First-principles data

When Te8S in C2 (temperature: 600, phases: crystal) is calculated with r²SCAN, the AIMD crystal volume at 600 K is 38.09 Å³ per atom.
When copper gold tantalum telluride (CuAu2TaTe4) in P-42m (temperature: 600, phases: crystal) is calculated with r²SCAN, the AIMD crystal volume at 600 K is 30.25 Å³ per atom.